Formula & Method & Remark & ΔE$_{rxn}$ (electronic) [eV] & Reaction free energy at 200 °C with each gas at 1 bar [eV] & Reaction free energy at 300 °C with each gas at 1 bar [eV] & Reaction free energy at 400 °C with each gas at 1 bar [eV] \\
\hline
the reaction WBr5(g) + 5/3 NH3(g) → W(s) + 5/6 N2(g) + 5 HBr(g) & r²SCAN+rVV10//rev-vdW-DF2 & this method missed its lab check, putting depositions too far uphill & 2.65 & 0.12 & -0.29 & -0.70 \\